First-principles data

compound, case, theory, remark, "H binding energy at fixed charge state q = +2 (free-atom reference, positive = bound) [eV]", "H binding energy at fixed charge state q = +1 (free-atom reference, positive = bound) [eV]", "H binding energy at fixed charge state q = 0 (free-atom reference, positive = bound) [eV]", binding energy with respect to free atomic hydrogen (positive when bound) for EF at the valence band edge of 4H-SiC [eV], binding energy relative to an isolated H atom with the Fermi level at midgap of 4H-SiC (positive = bound) [eV], "Eb vs. free H atom (EF = Ec of 4H-SiC, > 0 if bound) [eV]"
C-site O complexed with H in the vicinity of the interface between SiO₂ and basal-plane 4H-SiC, "4.2 Å into the 4H-SiC from interface 1, the Si face, (0001), of 4H-SiC against SiO2", HISS, one site in one model; not checked against measurements, -0.54, 2.47, 1.94, 1.13, 2.23, 2.30